Simulation summary

With r2SCAN meta-GGA, we obtain for Si₅C₂Ge₃ (space group #119) (under biaxial strain of +1% in the (001) plane) a density of states within about 0.2 eV of the Fermi energy of 0.078 states/eV per atom.
Calculations on SrHfCu2Sb4 (space group P4mm) (at 2 GPa) with GGA-PBEsol yield a density of states within about 0.2 eV of the Fermi energy of 0.367 states/eV per atom.
Calculations on TiCoNi₂Al₂ (space group #38) (uniaxial [010] strain of +0.8%) with DFT-LDA yield a density of states within about 0.2 eV of the Fermi energy of 0.655 states/eV per atom.
Calculations on Cr₄N (space group #215) with GGA-PBEsol yield a density of states within about 0.2 eV of the Fermi energy of 1.552 states/eV per atom.
With GGA-PBE, we obtain for NbW2Mo (space group P4mm) a density of states within about 0.2 eV of the Fermi energy of 0.451 states/eV per atom and a Fermi velocity averaged over the Fermi surface of 7.401 10⁵ m/s.
Calculations on Cd4As2Se (space group P-6m2) with optB88-vdW yield a density of states within about 0.2 eV of the Fermi energy of 0.100 states/eV per atom.
With r2SCAN meta-GGA, we obtain for WC-type NbN a density of states within about 0.2 eV of the Fermi energy of 0.084 states/eV per atom and a relative energy E_rel (reference: I41md structure) of -34.55 meV atom⁻¹.
Calculations on HfPdTe₄ (space group #10) with GGA-PBE yield a density of states within about 0.2 eV of the Fermi energy of 0.494 states/eV per atom.
With rSCAN, we obtain for cubic NbC a density of states within about 0.2 eV of the Fermi energy of 0.351 states/eV per atom and a Fermi velocity averaged over the Fermi surface of 8.475 10⁵ m/s.
Calculations on AgGaOS (space group #156) with BLYP yield a density of states within about 0.2 eV of the Fermi energy of 0.394 states/eV per atom.
Calculations on hcp Ag (space group #194) (under biaxial strain of -3.6% in the (0001) plane) with GGA-PBEsol yield a density of states within about 0.2 eV of the Fermi energy of 0.284 states/eV per atom and a Fermi velocity averaged over the Fermi surface of 13.62 10⁵ m/s.
Calculations on SnTe2 (space group P63mc) with RPBE+D3 yield a density of states within about 0.2 eV of the Fermi energy of 0.498 states/eV per atom.
With optB88-vdW, we obtain for SnGeIn₂Te₅ (space group #160) (with the lattice vectors of SnGeBi₂Te₅) a density of states within about 0.2 eV of the Fermi energy of 0.326 states/eV per atom.
With r2SCAN meta-GGA, we obtain for TaW₃Mo₂ (space group #8) a density of states within about 0.2 eV of the Fermi energy of 0.379 states/eV per atom.
With r2SCAN meta-GGA, we obtain for Hf₃InN₄ (space group #221) a density of states within about 0.2 eV of the Fermi energy of 0.258 states/eV per atom, a polycrystalline shear modulus in the Voigt-Reuss-Hill approximation of 122.8 GPa, a VRH-averaged elastic modulus E of 314.3 GPa, an elastic modulus C11 of 472.4 GPa, an elastic modulus C12 of 120.0 GPa and an elastic modulus C44 of 96.12 GPa.
Calculations on ZrTaC2 (space group P4/mmm) (+0.8% biaxial strain in the (001) plane) with GGA-PBEsol yield a density of states within about 0.2 eV of the Fermi energy of 0.288 states/eV per atom, a Fermi velocity averaged over the Fermi surface of 7.479 10⁵ m/s, an elastic strain energy of 2.997 meV atom⁻¹ and a half-trace of the in-plane stress tensor (compression negative) of 5.346 GPa.